Calculated properties

| compound | space group | case | functional | remark | result | experiment |
|---|---|---|---|---|---|---|
| SrCaCo2O4 | I4/mmm | (110) in-plane biaxial strain of +1.5%, no out-of-plane cell relaxation | MACE-MPA-0 (machine-learned potential) | - | energy difference ΔE with respect to the unstrained lattice 3.278 meV per atom; mean in-plane stress (negative in compression) 2.532 GPa | - |
| PbCdS2 | P3m1 | under an applied pressure of 4 GPa | r2SCAN | - | average volume per atom 27.6 Å3/atom | - |
| wurtzite gallium arsenide | - | (0001) biaxial strain, ε = +3% | PBEsol+D3 | - | energy difference ΔE with respect to the unstrained lattice 20.29 meV per atom; mean in-plane stress (negative in compression) 4.555 GPa | - |
| ordered GaP0.5As0.5 | Cm | - | PBE | - | theoretical minimum direct band gap 0.806 eV | GaP0.5As0.5 (alloy, F-43m): smallest direct gap = 2.04 eV (polycrystal, 1e+17 carriers per cm³, 300 K, electroreflectance) |
| SnSi3C2Ge2 | Pm | at 20 GPa | r2SCAN | - | DOS near EF (about ±0.2 eV) 0.172 states/eV per atom | - |
| ordered Hf0.6Zr0.4N | C2/m | - | optB88-vdW | doubtful: it includes the strain energy of another functional's geometry | enthalpy of formation -2.15 eV per atom | - |
| Ga3AlP3As | Cm | uniaxially strained by +3% along [010] | PBEsol | - | hole effective mass (harmonic mean over directions) 0.190 mₑ; energy difference ΔE with respect to the unstrained lattice 6.877 meV per atom; longitudinal stress in uniaxial tension (+) or compression (−) 3.592 GPa | - |
| Mo3ReS8 | Imm2 | +5.4% shear strain between [001] and [010] | GFN1-xTB (tight binding) | - | theoretical E_gap 0.00 eV | - |